Simulation summary

At the r2SCANh level, Ag16BiB15O32 (space group P1) shows a formation energy of -1.58 eV/atom.

According to DFT-r2SCAN, zirconium monotelluride (space group P4/nmm) has a formation energy of -1.00 eV/atom.

At the DFT-r2SCAN level, Ti28Au12Si2C21 (space group P1) shows a formation energy of -0.81 eV/atom.

At the DFT-r2SCAN level, Sr2NdCu2O7 (strontium neodymium copper oxide) (space group I4/mmm) shows a formation energy of -2.11 eV/atom.

At the DFT-r2SCAN level, Ba5Mg18Ge13 (space group P-62m) shows a formation energy of -0.49 eV/atom.

At the DFT-r2SCAN level, ScMgHf14C8N8 (space group Pm) shows a formation energy of -1.52 eV/atom.

At the r2SCAN+rVV10 level, ordered Cd0.5Zn0.5MnTe2 (space group P-42m) shows a formation energy of -0.53 eV/atom.

According to DFT-r2SCAN, CuAl(PO4)F (space group P-1) has a formation energy of -2.45 eV/atom.

According to DFT-r2SCAN, MnRhAl2 (space group I4/mmm) has a formation energy of -0.69 eV/atom.

According to DFT-r2SCAN, rubidium tantalate (space group R3m) has a formation energy of -2.83 eV/atom.

According to DFT-HSE06, Cu3POSe3 (space group Cm) has a formation energy of -0.48 eV/atom.

At the DFT-r2SCAN level, TaSbO5 (space group P21/c) shows a formation energy of -2.27 eV/atom.

At the r2SCAN+rVV10 level, Ba2TaAs3 (barium tantalum arsenide) (space group Cmcm) shows a formation energy of -1.11 eV/atom.

At the DFT-r2SCAN level, TlSe-type thallium indium sulfide shows a formation energy of -0.68 eV/atom.

At the DFT-PBEsol level, the W-Os-Ir compound WOsIr2 (space group P2/m) shows a formation energy of -0.14 eV/atom.

At the DFT-r2SCAN level, the Sc-Co-Ru compound Sc2CoRu (space group Fm-3m) shows a formation energy of -0.43 eV/atom.

At the DFT-r2SCAN level, Nb4MoO13 (niobium molybdenum oxide) (space group Pm) shows a formation energy of -2.67 eV/atom.

According to r2SCAN+rVV10, YSb3Se6 (space group P21/m) has a formation energy of -0.75 eV/atom.

At the DFT-r2SCAN level, Fe4CoAs4 (iron cobalt arsenide) (space group Cm) shows a formation energy of -0.09 eV/atom.

According to r2SCAN+rVV10, AgTe3 (silver telluride) (space group Im-3m) has a formation energy of -0.02 eV/atom.

According to r2SCAN+rVV10, CaHgSn2As2 (calcium mercury tin arsenide) (space group P-3m1) has a formation energy of -0.49 eV/atom.

According to DFT-r2SCAN, Na5YSb4Te10 (space group I4_1/a) has a formation energy of -0.74 eV/atom.

At the DFT-r2SCAN level, Li5V12O30 (space group P2/m) shows a formation energy of -2.55 eV/atom.

According to r2SCANh, Ag15CuNbP15N32 (space group I-4) has a formation energy of -0.20 eV/atom.

According to LAK, Cs3Zn3BiP2 (cesium zinc bismuth phosphide) (space group Cmcm) has a formation energy of -0.50 eV/atom.

At the DFT-r2SCAN level, Na4Zr3O8 (sodium zirconium oxide) (space group P4_132) shows a formation energy of -2.95 eV/atom.

At the DFT-r2SCAN level, monazite-type LaAsO4 (space group P21/c) shows a formation energy of -2.61 eV/atom. In the lab, it shows a formation enthalpy of -1556.9 kJ/mol, or -2.6894 eV/atom (298 K).

According to DFT-r2SCAN, ZrGa2Al (space group P4/mmm) has a formation energy of -0.48 eV/atom.

According to DFT-r2SCAN, Rb4Fe16GeAsTe14 (space group Cm) has a formation energy of -0.26 eV/atom.

At the r2SCAN+rVV10 level, magnesium thioindate (space group Pnma) shows a formation energy of -1.03 eV/atom.

According to DFT-r2SCAN, LuHf2ZrN5 (lutetium hafnium zirconium nitride) (space group Cmc2_1) has a formation energy of -1.93 eV/atom.

At the r2SCAN+rVV10 level, Ba2NF (space group R-3m) shows a formation energy of -2.03 eV/atom.